According to r2SCAN on r2SCAN+rVV10 geometries, a surface Y atom (bonded to 5 O, and to O of the adsorbate; 1.5 Å below the adsorbate-free surface's top heavy atom) beside reacted acetylacetone (enol) (split into C5H7O2 (on Y) and H (on O)) on hydroxylated (111)-oriented slab of bixbyite Y2O3 with 3.1 bridged OH groups per nm² (coverage 0.52 per nm²) (remark: other products may be lower) has an Y Bader charge (ground state) of 2.22 e and a Q_Bader of Y (final state, incl. core-hole charge) of 2.52 e.